Simulation summary

r²SCAN predicts that one Mo interstitial in carbon-doped oxide (SiCOH) with a methyl-to-Si ratio of 1/3 (charge +1, mean over cells' lowest sites) (remark: this method missed its lab check; the glass is a bond-switching model) has a minimum interatomic distance to Mo of 2.24 Å.
PBEsol gives Mo solute substituting for Cu at the edge dislocation with Burgers vector 1/2⟨110⟩ in cubic copper (Cu) in Fm3̄m, No. 225 (Burgers vector 1/2⟨110⟩, line along ⟨112⟩, glide plane (111), one defect per 8.7 Å of line) a nearest-neighbor distance of Mo at the dislocation core of 2.51 Å, a Löwdin charge on Mo at the dislocation core of -0.49 e, a distance from the dislocation core center to the most stable site of 5.5 Å and a percentage excess in Voronoi volume at its preferred site in the pristine core of 5.8 %.
r²SCAN gives an extra Mo atom in amorphous GeSe2 (charge 0, mean over cells' lowest sites) (remark: this method missed its lab check; a learned potential made the glass; the guest binds to a flaw of the glass in some cells) a minimum interatomic distance to Mo of 2.32 Å.
PBEsol predicts that Mo replacing W at a ⟨100⟩ dislocation of edge character in cubic tungsten (W) in Im3̄m, No. 229 (Burgers vector ⟨100⟩, line along ⟨011⟩, glide plane (011), one defect per 8.9 Å of line) has a nearest-neighbor distance of Mo at the dislocation core of 2.53 Å, a Löwdin charge on Mo at the dislocation core of 0.13 e, a distance from the dislocation core center to the most stable site of 1.8 Å and a percentage excess in Voronoi volume at its preferred site in the pristine core of 24.5 %.
r²SCAN gives an extra Mo atom in amorphous silicon oxycarbide with 9% C and no H (charge +3, mean over cells' lowest sites) (remark: this method missed its lab check; the glass is a bond-switching model) a minimum interatomic distance to Mo of 2.07 Å.
r²SCAN gives amorphous SiBCN with 8% H and one added Mo atom (charge 0, mean over cells' lowest sites) (remark: this method missed its lab check; the glass is a bond-switching model; the guest binds to a flaw of the glass in some cells) a minimum interatomic distance to Mo of 2.01 Å.
r²SCAN predicts that a single interstitial Mo atom in a-HfAl₂O₅ (charge 0, mean over cells' lowest sites) (remark: this method missed its lab check; a learned potential made the glass) has a minimum interatomic distance to Mo of 2.11 Å.
r²SCAN predicts that a single interstitial Mo atom in a-Ta₂O₅ (charge +5, mean over cells' lowest sites) (remark: this method missed its lab check; a learned potential made the glass) has a minimum interatomic distance to Mo of 1.74 Å.
r²SCAN gives an interstitial Mo in organosilicate glass (SiCOH) with a methyl-to-Si ratio of 1 (charge 0, mean over cells' lowest sites) (remark: this method missed its lab check; the glass is a bond-switching model) a minimum interatomic distance to Mo of 1.74 Å.
r²SCAN predicts that a single interstitial Mo atom in a-Zn₂SiO₄ (charge +3, mean over cells' lowest sites) (remark: this method missed its lab check; a learned potential made the glass) has a minimum interatomic distance to Mo of 2.07 Å.